formula & space group & method & elastic shear modulus [GPa] & E [GPa] \\
\hline
kappa-phase Zr$_{9}$Mo$_{4}$Ni & - & r2SCAN meta-GGA & 39 & 106 \\
SnSb$_{2}$Te$_{3}$ & P3m1 & r2SCAN+rVV10 & 24 & 60 \\
TiTaSb & I4/mmm & r2SCAN meta-GGA & 44 & 117 \\
orthorhombic perovskite NaMgH$_{3}$ & - & r2SCAN meta-GGA & 31 & 74 \\
V$_{2}$GaC & P6$_{3}$/mmc & DFT (PBEsol) & 135 & 327 \\
ZrSi$_{2}$O$_{6}$ & C2/c & r2SCAN meta-GGA & 57 & 144 \\
InGeS3 & P-31m & r2SCAN meta-GGA & 14 & 35 \\
LaAuO$_{2}$ & P6$_{3}$/mmc & r2SCAN meta-GGA & 18 & 52 \\